Simulation summary

amorphous SiO2 with 4.1 Si-CH3 per nm², reaction RuO4 → RuO4 (which only trades O with the surface, and is left with no bond to it), 1.45 nm² cell by ωB97M-V//r2SCAN+rVV10 (remark: r2SCAN+rVV10 missed its lab check on barriers; a lower path may exist; its electronic state is in doubt; may include the release of crowding strain; one patch of a glass that a learned potential made; the saddle may be that of another motion; the slab may have a lower form) => transition-state energy relative to the separated reactants 2.11 eV
bare Ru(0001), reaction Ta(NMe2)5 → C10H29N5Ta* + H* (by C-H scission; Ta(NMe2)5 = pentakis(dimethylamido)tantalum) at a full inhibitor layer of bis(dimethylamino)dimethylsilane (bound by SiMe2(NMe2)2 → SiC6H17N2* + ½ H2; 1.9 per nm²), less one molecule per cell,, 1.57 nm² cell by optB88-vdW//r2SCAN+rVV10 (remark: not checked against measurements) => transition-state energy relative to the separated reactants -0.76 eV, transition-state energy relative to the adsorbed state 0.65 eV, shift of the transition-state energy by the inhibitor, inhibited less uninhibited surface, each at its best site 0.55 eV, adsorbed-product state energy with respect to the isolated reactants -1.23 eV
a-HfO2 (6.7 OH/nm²), reaction Hf(NMe2)4 → HfC8H24N4(H)* (in which the surface's O-H bond parts, with what it took from the surface in brackets; Hf(NMe2)4 = tetrakis(dimethylamido)hafnium) at a full inhibitor layer of pivalic acid (bound by tBuCOOH + OH* → C5H9O2* + H2O; 3.3 per nm²), less one molecule per cell,, slab cell with a surface area of 1.19 nm² by rev-vdW-DF2//r2SCAN+rVV10 (remark: not checked against measurements; an unconfirmed saddle; one patch of a glass that a learned potential made) => transition-state energy relative to the separated reactants -0.09 eV, transition-state energy relative to the adsorbed state 0.74 eV, shift of the transition-state energy by the inhibitor, inhibited less uninhibited surface, each at its best site 1.78 eV
W(110) (clean surface), reaction [CHO2]* + HfCp(NMe2)3 → NMe2* + [CHO2]Hf(C5H5)(NMe2)2* (HfCp(NMe2)3 = (cyclopentadienyl)tris(dimethylamido)hafnium) at a full inhibitor layer of HCOOH (bound by HCOOH → CHO2* + ½ H2; 7.4 per nm²), slab cell with a surface area of 1.48 nm² by optB88-vdW//r2SCAN+rVV10 (remark: not checked against measurements; from a constrained structure, not a true saddle) => transition-state energy relative to the separated reactants 4.11 eV, transition-state energy relative to the adsorbed state 5.10 eV
fluorosilicate glass (SiOF) with 7% F (modelled as Si36F8O68), reaction Si-O + NH3 → Si-NH2 + H-O of one molecule with one Si-O bond, at one 1.62 Å bond picked as typical, with the attacked Si bonded to 4 O, and the leaving O to 2 Si at an angle of 142° to the bond by r2SCAN+rVV10 (remark: barely checked against measurements; the glass is a bond-switching model; probably about 0.2 eV too low, to judge by coupled cluster on molecules) => reaction barrier measured from the free molecule and the empty glass 1.48 eV
clean TiN (100) facet, reaction [C2H5S]* + Ru(tmm)(CO)3 → [C2H5S]Ru(tmm)(CO)2* + CO (Ru(tmm)(CO)3 = tricarbonyl(trimethylenemethane)ruthenium) at a full inhibitor layer of ethanethiol (bound by EtSH → C2H5S* + ½ H2; 5.0 per nm²), less one molecule per cell,, slab cell with a surface area of 1.78 nm² by optB88-vdW//r2SCAN+rVV10 (remark: not checked against measurements; an unconfirmed saddle) => transition-state energy relative to the separated reactants 0.50 eV, transition-state energy relative to the adsorbed state 1.66 eV
a-Si3N4 with 4.3 NH2/nm² and 4.3 NH/nm², reaction [C6H4N3]* + Ru(tmm)(CO)3 → [C6H4N3]Ru(tmm)(CO)2* + CO (Ru(tmm)(CO)3 = tricarbonyl(trimethylenemethane)ruthenium) at a full inhibitor layer of benzotriazole (bound by benzotriazole + NH2* → C6H4N3* + NH3; 3.4 per nm²), less one molecule per cell,, slab cell with a surface area of 1.16 nm² by optB88-vdW//r2SCAN+rVV10 (remark: not checked against measurements; from a constrained structure, not a true saddle; its edge-sharing tetrahedra may be unusually reactive; one patch of a glass that a learned potential made; the slab has a lower form) => transition-state energy relative to the separated reactants 0.93 eV, transition-state energy relative to the adsorbed state 1.87 eV
Cu(111) (clean surface), reaction Ru(tmm)(CO)3 → Ru(tmm)(CO)2* + CO* (Ru(tmm)(CO)3 = tricarbonyl(trimethylenemethane)ruthenium) at a full inhibitor layer of ethanethiol (bound by EtSH → C2H5S* + ½ H2; 6.1 per nm²), less one molecule per cell,, slab cell with a surface area of 1.48 nm² by r2SCAN+rVV10 (remark: not checked against measurements; a surface atom is drawn up, over an unknown barrier; from a constrained structure, not a true saddle) => transition-state energy relative to the separated reactants 0.91 eV, transition-state energy relative to the adsorbed state 1.44 eV, shift of the transition-state energy by the inhibitor, inhibited less uninhibited surface, each at its best site 1.67 eV
a-Al2O3 (7.2 OH/nm²), reaction O-H* + Mo(MeCp)(CO)2(NO) → O-Mo(CO)2(NO)* + MeCpH (Mo(MeCp)(CO)2(NO) = dicarbonyl(methylcyclopentadienyl)(nitrosyl)molybdenum) at a full inhibitor layer of aniline (bound by aniline + OH* → C6H6N* + H2O; 4.5 per nm²), less one molecule per cell,, slab cell with a surface area of 1.11 nm² by HSE06-D3(BJ)//r2SCAN+rVV10 (remark: not checked against measurements; from a constrained structure, not a true saddle; one patch of a glass that a learned potential made; the slab has a lower form) => transition-state energy relative to the separated reactants 4.32 eV, transition-state energy relative to the adsorbed state 4.99 eV, shift of the transition-state energy by the inhibitor, inhibited less uninhibited surface, each at its best site 4.11 eV
a-Al2SiO5, reaction Al-O + H2O → Al-OH + H-O of one molecule with one Al-O bond, at one representative 1.87 Å Al–O bond, attacked Al coordinated by 5 O, leaving O by 4 Al at 84°, 123° and 138° to that bond by r2SCAN+rVV10 (remark: barely checked against measurements; a learned potential made the glass; probably about 0.2 eV too low, to judge by coupled cluster on molecules; the search is unsure in glasses with a metal; the highest of 2 saddles) => reaction barrier measured from the free molecule and the empty glass 1.66 eV